Within HSE06, Os on In's site in bixbyite In2O3 (space group Ia-3) (charge +1, spin 1, on the In site with 6 O at a mean 2.18 Å, about Ci symmetry, nucleus: In with 6 O at 2.11 to 2.22 Å, 3.83 Å from the atom with the most spin, mean of 2 alike) (remark: rough, as it's sensitive to the k-mesh; the isotropic part lacks core polarization) is found to have a principal ¹¹⁵In hyperfine coupling constant of smallest magnitude of 24.4 MHz, an intermediate-magnitude principal value of the ¹¹⁵In hyperfine tensor of 24.7 MHz and a ¹¹⁵In hyperfine A-tensor eigenvalue with the largest absolute value of 28.5 MHz. Within HSE06, P on In's site next to a vacancy of In in zinc-blende InP (space group F-43m) (charge 0, spin 1/2, about Cs symmetry, nucleus: In with 4 P at 2.51 to 2.73 Å, 6.27 Å from the atom with the most spin, mean of 2 alike) (remark: a lower, rearranged state exists; the isotropic part lacks core polarization) is found to have a principal ¹¹⁵In hyperfine coupling constant of smallest magnitude of 47.2 MHz, an intermediate-magnitude principal value of the ¹¹⁵In hyperfine tensor of 47.8 MHz and a ¹¹⁵In hyperfine A-tensor eigenvalue with the largest absolute value of 58.0 MHz.